DFT results

Sn5SbTe4 (I4/mmm); r²SCAN; rigidity modulus: 24 GPa; Young's modulus E: 62 GPa
brownmillerite-type Al2Ca2O5; r²SCAN; ρ: 3.51 g/cm3; formation energy ΔE_cp relative to the most competing phases: -1 meV/atom; atomization energy per atom: 6.15 eV/atom [measured: density = 3.481 g/cm³ (X-ray density)]
Mn2Te3O8 (#15); r²SCAN; magnetization M: 0.0 μ_B/atom
NbHf15O32 (#1); r²SCAN; mean atomic volume: 10 Å³ per atom
Al8As7N (F-43m); r2SCAN+rVV10; formation energy per atom: -0.6 eV/atom
Bi2Ag2Sr (#129); r2SCAN+rVV10; magnetization M: 0.0 μ_B/atom
Ga2Te3 (Cc); QSGW with the vertex; E_g (QSGW with vertex corrections): 1.66 eV; E_g^dir (QSGW + vertex): 1.81 eV [measured: Ga2Te3 (sphalerite type, F-43m): band gap = 1.1 eV]
CaGd2BeO5 (Pna21), (011) surface; r²SCAN (remark: may be polar); surface energy per unit area: 1.4 J/m^2
MoCu2Se4 (#121); r2SCAN+D4; bulk modulus B: 28 GPa
chalcopyrite ZnSiAs2 (I-42d), neutral Zn vacancy, Zn-rich; r2SCAN+rVV10; defect formation energy: 2.5 eV
SmCdGa (P-62m); HSE (remark: 4f levels left out); calculated band gap E_g: 0.0 eV
RuCsS2 (#15), (010) slab; r²SCAN; surface energy per unit area: 0.1 J/m^2